First-principles data

## ordered AgSn₀.₅Si₁.₅As₃ in P1
r²SCAN results
V/N: 23.5 A^3/atom

## Ga₄B₂P₄SbAs in C222
GGA-PBEsol results
V/N: 18.5 A^3/atom

## Ba₃Mg₃Cu₂Au in P6̄
PET-OMAD-S (machine-learned potential) results
V/N: 27.6 A^3/atom

## KNaBeGeCl₆ in R3
r²SCAN results
V/N: 27.8 A^3/atom